Relaxed structures from a DFT study of Cr on Si's site at the Lomer edge dislocation in Si (Fd-3m)

They can include metastable forms and reference structures, such as a clean host or a free molecule. Learned potentials proposed many of the starting structures, and made any amorphous part.

The defect in the dipole's cell (CrSi559, charge +2, net moment 2.3 μB), relaxed in r2SCAN:
560
Lattice="19.118 -19.3038 -1.9265 19.1181 19.3038 1.9234 0 0 15.3992" pbc="T T T"
Si 29.315 -4.581 -0.066
Si 19.215 -17.25 -0.001
Si 21.224 -15.865 -0.003
Si 17.401 -15.839 0
Si 15.901 -11.689 -0.005
Si 19.636 -11.74 -0.004
Si 23.474 -11.729 -0.003
Si 12.129 -11.567 -0.003
Si 25.449 -10.361 -0.003
Si 14.055 -10.301 -0.003
Si 17.787 -10.323 -0.005
Si 21.555 -10.342 -0.004
Si 8.273 -6.478 0.001
Si 12.111 -6.478 -0.001
Si 15.819 -6.312 -0.003
Si 19.522 -6.192 -0.003
Si 23.391 -6.163 -0.002
Si 27.353 -6.022 -0.007
Si 31.277 -6.024 -0.006
Si 10.193 -5.24 0
Si 6.491 -5.024 0.001
Si 13.896 -5.023 -0.001
Si 17.574 -4.81 -0.003
Si 21.387 -4.801 -0.005
Si 25.276 -4.732 -0.014
Si 33.354 -4.734 -0.012
Si 9.002 -1.243 0
Si 11.381 -1.243 0.001
Si 5.425 -0.761 0.001
Si 14.958 -0.76 -0.001
Si 1.563 -0.705 0.002
Si 18.824 -0.705 -0.001
Si 22.695 -0.663 -0.002
Si 35.934 -0.664 -0.002
Si 26.598 -0.546 -0.022
Si 32.034 -0.547 -0.023
Si 18.852 -18.593 1.922
Si 17.594 -14.488 1.924
Si 21.406 -14.495 1.922
Si 19.539 -13.106 1.922
Si 23.401 -13.13 1.922
Si 15.828 -13.002 1.92
Si 10.193 -9.021 1.924
Si 14.051 -9.017 1.922
Si 17.785 -8.987 1.921
Si 21.553 -8.952 1.922
Si 25.449 -8.929 1.923
Si 29.314 -8.911 1.918
Si 8.261 -7.753 1.926
Si 12.128 -7.752 1.924
Si 15.897 -7.625 1.922
Si 19.627 -7.56 1.921
Si 23.468 -7.565 1.921
Si 27.368 -7.474 1.914
Si 10.192 -3.995 1.925
Si 6.587 -3.723 1.927
Si 13.796 -3.723 1.923
Si 17.374 -3.454 1.921
Si 21.205 -3.43 1.92
Si 25.158 -3.34 1.914
Si 33.472 -3.342 1.917
Si 29.316 -3.109 1.875
Si 8.505 -2.476 1.924
Si 11.878 -2.476 1.926
Si 4.992 -2.093 1.925
Si 15.393 -2.091 1.924
Si 19.192 -2.046 1.923
Si 23.054 -2.016 1.92
Si 35.575 -2.017 1.92
Si 27.05 -1.887 1.902
Si 31.581 -1.888 1.902
Si 7.946 1.901 1.925
Si 12.44 1.901 1.925
Si 3.952 2.025 1.925
Si 16.436 2.024 1.926
Si 20.294 2.052 1.926
Si 24.085 2.099 1.93
Si 34.546 2.101 1.927
Si 27.629 2.454 1.909
Si 31.003 2.454 1.91
Si 10.192 3.121 1.925
Si 14.335 3.349 1.926
Si 6.051 3.35 1.924
Si 18.284 3.437 1.927
Si 22.112 3.462 1.932
Si 25.71 3.705 1.923
Si 32.923 3.706 1.918
Si 29.317 3.975 1.917
Si 8.26 7.494 1.924
Si 12.129 7.493 1.925
Si 16.033 7.573 1.926
Si 19.872 7.561 1.927
Si 23.607 7.614 1.925
Si 27.378 7.736 1.923
Si 10.195 8.94 1.922
Si 14.058 8.941 1.925
Si 17.953 8.958 1.926
Si 21.721 8.979 1.927
Si 25.455 9.003 1.925
Si 29.315 9.003 1.922
Si 23.684 12.991 1.927
Si 16.119 13.138 1.927
Si 19.984 13.108 1.928
Si 18.122 14.5 1.925
Si 21.932 14.491 1.926
Si 19.209 -17.253 3.847
Si 21.22 -15.867 3.845
Si 17.391 -15.847 3.845
Si 15.899 -11.689 3.846
Si 19.637 -11.739 3.846
Si 23.474 -11.728 3.848
Si 12.128 -11.57 3.848
Si 25.45 -10.361 3.848
Si 14.054 -10.302 3.847
Si 17.786 -10.324 3.845
Si 21.556 -10.342 3.847
Si 12.112 -6.477 3.848
Si 15.823 -6.311 3.846
Si 19.528 -6.191 3.845
Si 23.398 -6.161 3.845
Si 27.354 -6.025 3.839
Si 31.275 -6.026 3.84
Si 10.193 -5.24 3.85
Si 13.898 -5.023 3.848
Si 17.579 -4.81 3.846
Si 21.396 -4.801 3.845
Si 25.289 -4.733 3.842
Si 33.339 -4.735 3.844
Si 29.314 -4.556 3.828
Si 9.002 -1.243 3.849
Si 14.964 -0.761 3.848
Si 18.835 -0.706 3.848
Si 22.715 -0.668 3.846
Si 35.913 -0.669 3.847
Si 26.662 -0.554 3.839
Si 31.97 -0.554 3.839
Si 7.549 0.551 3.849
Si 12.835 0.551 3.85
Si 3.61 0.672 3.849
Si 20.658 0.71 3.849
Si 24.533 0.763 3.848
Si 34.1 0.764 3.844
Si 28.125 1.234 3.844
Si 30.508 1.233 3.844
Si 10.194 4.582 3.85
Si 6.176 4.748 3.849
Si 25.608 5.008 3.847
Si 33.021 5.009 3.842
Si 29.315 5.221 3.843
Si 8.234 6.047 3.849
Si 12.153 6.046 3.85
Si 27.396 6.461 3.847
Si 31.236 6.461 3.845
Si 12.141 11.829 3.842
Si 20.314 17.256 3.848
Si 8.272 -6.477 3.85
Si 6.489 -5.024 3.851
Si 11.382 -1.243 3.85
Si 5.42 -0.762 3.851
Si 1.552 -0.707 3.851
Si 16.777 0.671 3.85
Si 14.211 4.746 3.851
Si 18.102 4.807 3.852
Si 21.915 4.813 3.854
Si 16.105 6.171 3.852
Si 19.97 6.195 3.854
Si 23.683 6.3 3.851
Si 17.955 10.348 3.852
Si 21.723 10.315 3.853
Si 25.454 10.287 3.85
Si 14.06 10.372 3.852
Si 16.041 11.736 3.85
Si 19.88 11.74 3.852
Si 23.61 11.678 3.851
Si 22.128 15.847 3.851
Si 18.302 15.871 3.85
Si 18.852 -18.593 5.772
Si 17.593 -14.489 5.767
Si 21.405 -14.496 5.77
Si 19.539 -13.107 5.768
Si 23.4 -13.132 5.77
Si 15.828 -13.003 5.771
Si 10.193 -9.02 5.774
Si 14.052 -9.016 5.771
Si 17.786 -8.985 5.769
Si 21.556 -8.95 5.771
Si 25.454 -8.923 5.772
Si 29.313 -8.913 5.772
Si 8.261 -7.752 5.775
Si 12.128 -7.752 5.773
Si 15.898 -7.624 5.771
Si 19.63 -7.559 5.77
Si 23.471 -7.562 5.771
Si 27.379 -7.466 5.772
Si 10.191 -3.994 5.774
Si 6.586 -3.722 5.776
Si 13.797 -3.722 5.772
Si 17.377 -3.455 5.77
Si 21.21 -3.431 5.77
Si 25.164 -3.341 5.771
Si 33.466 -3.343 5.773
Si 29.316 -3.109 5.772
Si 8.505 -2.476 5.774
Si 11.879 -2.476 5.775
Si 4.99 -2.094 5.775
Si 15.395 -2.092 5.773
Si 19.196 -2.047 5.773
Si 23.059 -2.017 5.772
Si 35.569 -2.018 5.772
Si 27.06 -1.892 5.772
Si 31.571 -1.893 5.772
Si 7.944 1.901 5.774
Si 12.441 1.9 5.774
Si 3.949 2.024 5.774
Si 16.439 2.023 5.774
Si 20.3 2.049 5.774
Si 24.102 2.089 5.774
Si 34.529 2.091 5.77
Si 27.629 2.463 5.771
Si 31.004 2.464 5.772
Si 10.192 3.12 5.774
Si 6.05 3.35 5.773
Si 14.337 3.348 5.775
Si 18.288 3.435 5.776
Si 22.121 3.454 5.776
Si 25.71 3.711 5.775
Si 32.923 3.712 5.769
Si 29.317 3.982 5.772
Si 8.261 7.495 5.773
Si 12.128 7.494 5.774
Si 16.033 7.573 5.777
Si 19.871 7.563 5.777
Si 23.609 7.613 5.776
Si 27.379 7.734 5.773
Si 10.195 8.943 5.771
Si 14.057 8.941 5.776
Si 17.952 8.959 5.777
Si 21.722 8.978 5.777
Si 25.456 9.001 5.775
Si 29.315 9.002 5.773
Si 23.681 12.992 5.776
Si 16.112 13.14 5.774
Si 19.978 13.11 5.776
Si 18.113 14.501 5.774
Si 21.927 14.491 5.775
Si 19.215 -17.251 7.695
Si 21.224 -15.865 7.694
Si 17.401 -15.84 7.69
Si 15.901 -11.689 7.695
Si 19.636 -11.741 7.694
Si 23.474 -11.729 7.694
Si 12.129 -11.568 7.698
Si 25.45 -10.362 7.695
Si 14.055 -10.301 7.696
Si 17.787 -10.323 7.694
Si 21.555 -10.343 7.694
Si 8.272 -6.477 7.7
Si 12.112 -6.477 7.698
Si 15.822 -6.311 7.695
Si 19.528 -6.191 7.695
Si 23.398 -6.161 7.697
Si 27.354 -6.025 7.705
Si 31.275 -6.026 7.705
Si 10.193 -5.24 7.699
Si 6.489 -5.024 7.7
Si 13.898 -5.023 7.697
Si 17.579 -4.811 7.696
Si 21.396 -4.801 7.696
Si 25.289 -4.733 7.7
Si 33.339 -4.735 7.702
Si 29.314 -4.556 7.716
Si 9.002 -1.243 7.698
Si 11.382 -1.243 7.699
Si 5.42 -0.762 7.699
Si 14.964 -0.761 7.697
Si 1.552 -0.707 7.7
Si 18.835 -0.707 7.697
Si 22.715 -0.668 7.697
Si 35.913 -0.669 7.698
Si 26.662 -0.554 7.705
Si 31.97 -0.554 7.705
Si 7.549 0.551 7.698
Si 12.835 0.551 7.699
Si 3.61 0.672 7.698
Si 16.777 0.671 7.699
Si 20.658 0.71 7.7
Si 24.533 0.763 7.7
Si 34.1 0.764 7.696
Si 28.125 1.234 7.699
Si 30.508 1.233 7.7
Si 10.194 4.582 7.698
Si 6.177 4.748 7.697
Si 14.211 4.746 7.699
Si 18.103 4.805 7.7
Si 21.915 4.813 7.697
Si 25.608 5.007 7.702
Si 33.021 5.009 7.698
Si 29.315 5.22 7.701
Si 8.235 6.047 7.698
Si 12.152 6.046 7.699
Si 16.106 6.169 7.7
Si 19.97 6.194 7.699
Si 23.684 6.299 7.702
Si 27.396 6.46 7.7
Si 31.236 6.46 7.697
Si 17.952 10.35 7.701
Si 21.721 10.317 7.701
Si 25.453 10.287 7.699
Si 14.055 10.379 7.699
Si 16.037 11.739 7.7
Si 19.877 11.742 7.701
Si 23.609 11.678 7.7
Si 12.13 11.837 7.699
Si 22.125 15.847 7.7
Si 18.297 15.87 7.7
Si 20.31 17.255 7.698
Si 18.864 -18.59 9.62
Si 17.594 -14.489 9.619
Si 21.406 -14.495 9.62
Si 19.539 -13.107 9.619
Si 23.402 -13.13 9.62
Si 15.829 -13.003 9.62
Si 10.193 -9.02 9.623
Si 14.051 -9.017 9.621
Si 17.785 -8.987 9.618
Si 21.552 -8.953 9.619
Si 25.449 -8.93 9.619
Si 29.313 -8.911 9.626
Si 8.261 -7.752 9.624
Si 12.128 -7.752 9.623
Si 15.897 -7.625 9.62
Si 19.628 -7.561 9.619
Si 23.467 -7.566 9.62
Si 27.368 -7.474 9.629
Si 10.191 -3.994 9.624
Si 6.587 -3.723 9.625
Si 13.796 -3.723 9.621
Si 17.374 -3.455 9.62
Si 21.205 -3.43 9.621
Si 25.158 -3.34 9.627
Si 33.472 -3.342 9.629
Si 8.505 -2.476 9.623
Si 11.878 -2.476 9.624
Si 4.992 -2.093 9.624
Si 15.393 -2.091 9.623
Si 19.192 -2.046 9.623
Si 23.054 -2.016 9.624
Si 35.575 -2.017 9.624
Si 27.05 -1.887 9.643
Si 31.581 -1.888 9.642
Si 7.945 1.901 9.623
Si 12.44 1.901 9.623
Si 3.952 2.025 9.622
Si 16.436 2.024 9.623
Si 20.294 2.051 9.622
Si 24.085 2.099 9.617
Si 34.545 2.1 9.614
Si 27.629 2.453 9.634
Si 31.003 2.454 9.635
Si 10.192 3.121 9.623
Si 14.335 3.349 9.624
Si 6.051 3.35 9.622
Si 18.285 3.436 9.625
Si 22.112 3.462 9.621
Si 25.71 3.705 9.627
Si 32.922 3.706 9.622
Si 29.316 3.974 9.627
Si 8.261 7.495 9.623
Si 12.128 7.494 9.624
Si 16.033 7.572 9.623
Si 19.872 7.56 9.625
Si 23.607 7.613 9.625
Si 27.378 7.736 9.623
Si 10.195 8.943 9.626
Si 14.057 8.94 9.622
Si 17.953 8.957 9.624
Si 21.721 8.979 9.626
Si 25.455 9.002 9.624
Si 29.314 9.003 9.622
Si 23.681 12.992 9.625
Si 16.112 13.14 9.626
Si 19.978 13.11 9.626
Si 18.112 14.501 9.626
Si 21.927 14.491 9.625
Si 29.316 -3.109 9.669
Si 19.216 -17.25 11.547
Si 21.224 -15.865 11.545
Si 17.399 -15.842 11.545
Si 15.901 -11.689 11.545
Si 19.636 -11.74 11.545
Si 23.474 -11.729 11.545
Si 12.13 -11.567 11.547
Si 25.449 -10.362 11.546
Si 14.055 -10.301 11.546
Si 17.788 -10.323 11.544
Si 21.555 -10.343 11.545
Si 8.273 -6.478 11.549
Si 12.111 -6.478 11.547
Si 15.82 -6.312 11.544
Si 19.522 -6.192 11.543
Si 23.391 -6.163 11.543
Si 10.193 -5.24 11.549
Si 6.49 -5.024 11.55
Si 13.896 -5.023 11.547
Si 17.574 -4.81 11.545
Si 21.387 -4.802 11.546
Si 9.002 -1.243 11.548
Si 11.381 -1.244 11.549
Si 5.425 -0.762 11.549
Si 14.958 -0.761 11.546
Si 1.563 -0.705 11.548
Si 18.824 -0.705 11.545
Si 22.694 -0.663 11.546
Si 35.933 -0.664 11.546
Si 7.552 0.552 11.548
Si 12.832 0.552 11.549
Si 3.616 0.673 11.547
Si 16.771 0.673 11.549
Si 20.646 0.712 11.548
Si 24.505 0.779 11.538
Si 34.126 0.779 11.535
Si 10.194 4.582 11.548
Si 6.177 4.748 11.547
Si 14.211 4.746 11.549
Si 18.101 4.807 11.55
Si 21.915 4.812 11.549
Si 33.023 5.009 11.546
Si 29.315 5.225 11.548
Si 8.234 6.047 11.548
Si 12.153 6.046 11.549
Si 16.105 6.171 11.549
Si 27.394 6.461 11.548
Si 31.238 6.461 11.546
Si 17.956 10.347 11.549
Si 25.453 10.287 11.549
Si 14.06 10.372 11.547
Si 16.041 11.735 11.55
Si 19.88 11.741 11.55
Si 23.61 11.678 11.549
Si 22.128 15.847 11.55
Si 20.314 17.256 11.548
Si 27.353 -6.022 11.55
Si 31.277 -6.024 11.551
Si 25.275 -4.732 11.556
Si 33.353 -4.734 11.558
Si 29.316 -4.582 11.61
Si 26.596 -0.546 11.567
Si 32.033 -0.547 11.567
Si 28.118 1.206 11.555
Si 30.514 1.205 11.556
Si 25.606 5.007 11.55
Si 19.97 6.194 11.55
Si 23.682 6.3 11.551
Si 21.722 10.315 11.55
Si 12.141 11.828 11.556
Si 18.302 15.871 11.551
Si 18.864 -18.59 13.473
Si 17.594 -14.489 13.471
Si 21.406 -14.495 13.471
Si 19.539 -13.107 13.47
Si 23.401 -13.13 13.471
Si 15.829 -13.002 13.469
Si 10.193 -9.02 13.473
Si 14.051 -9.016 13.471
Si 17.786 -8.986 13.469
Si 21.553 -8.951 13.47
Si 25.451 -8.927 13.471
Si 29.314 -8.913 13.472
Si 8.261 -7.752 13.475
Si 12.128 -7.752 13.473
Si 15.897 -7.624 13.471
Si 19.628 -7.559 13.47
Si 23.469 -7.563 13.471
Si 27.371 -7.473 13.471
Si 10.191 -3.996 13.474
Si 6.593 -3.725 13.476
Si 13.79 -3.724 13.472
Si 17.355 -3.457 13.47
Si 21.157 -3.434 13.47
Si 25.051 -3.328 13.47
Si 33.578 -3.33 13.473
Cr 29.315 -2.903 13.472
Si 8.508 -2.476 13.473
Si 11.875 -2.476 13.474
Si 5.003 -2.092 13.475
Si 15.382 -2.09 13.473
Si 19.165 -2.046 13.473
Si 22.989 -2.021 13.472
Si 35.64 -2.023 13.472
Si 26.912 -1.913 13.472
Si 31.718 -1.916 13.471
Si 7.946 1.901 13.473
Si 12.439 1.901 13.474
Si 3.952 2.025 13.473
Si 16.435 2.024 13.474
Si 20.293 2.052 13.473
Si 24.087 2.096 13.473
Si 34.543 2.098 13.47
Si 27.632 2.457 13.471
Si 31.001 2.457 13.472
Si 10.192 3.121 13.474
Si 14.335 3.349 13.475
Si 6.051 3.35 13.472
Si 18.284 3.437 13.476
Si 22.114 3.46 13.476
Si 25.71 3.705 13.474
Si 32.922 3.705 13.469
Si 29.317 3.979 13.472
Si 8.26 7.494 13.473
Si 12.129 7.493 13.474
Si 16.033 7.573 13.475
Si 19.872 7.561 13.476
Si 23.607 7.614 13.475
Si 27.378 7.736 13.473
Si 10.195 8.94 13.475
Si 14.058 8.941 13.474
Si 17.953 8.958 13.475
Si 21.721 8.979 13.476
Si 25.455 9.003 13.474
Si 29.314 9.003 13.472
Si 23.684 12.991 13.475
Si 16.119 13.138 13.473
Si 19.984 13.109 13.474
Si 18.122 14.5 13.475
Si 21.932 14.491 13.475
Si 7.552 0.552 15.399
Si 12.832 0.552 15.4
Si 3.616 0.674 15.399
Si 16.771 0.673 15.4
Si 20.646 0.713 15.401
Si 24.506 0.779 15.409
Si 34.127 0.78 15.405
Si 28.119 1.206 15.388
Si 30.515 1.205 15.388
Si 10.194 4.582 15.399
Si 6.177 4.748 15.398
Si 14.211 4.746 15.4
Si 18.101 4.807 15.401
Si 21.915 4.812 15.401
Si 25.606 5.008 15.397
Si 33.023 5.009 15.393
Si 29.315 5.225 15.395
Si 8.234 6.047 15.398
Si 12.153 6.046 15.399
Si 16.105 6.171 15.4
Si 19.97 6.194 15.402
Si 23.682 6.3 15.401
Si 27.394 6.461 15.398
Si 31.238 6.461 15.395
Si 17.955 10.349 15.4
Si 21.721 10.316 15.401
Si 25.453 10.287 15.399
Si 14.058 10.375 15.399
Si 16.04 11.738 15.4
Si 19.879 11.742 15.401
Si 23.61 11.679 15.4
Si 12.138 11.829 15.399
Si 22.148 15.845 15.4
Si 18.35 15.867 15.4
Si 20.341 17.257 15.398
